r2SCAN with a full core hole predicts that an O atom (of a hydroxyl; neighbours Zn at 1.93 Å (which has 4 O), In at 2.08 Å (6 O); H at 0.986 Å; 0.99 Å from the defect) at interstitial H (charge +1; as a hydroxyl; nearest metals Zn at 2.5 Å, In at 2.6 Å, Ga at 3.0 Å, In at 3.0 Å and In at 3.2 Å) in a-InGaZnO₄ (broadened by 1 eV, energy scale aligned to the experimental peak of ZnO) (remark: not checked against measurements; a learned potential made the glass; includes a lasting rearrangement of the glass) has an absorption cross-section at the only O K-edge peak of 1.54 Mb.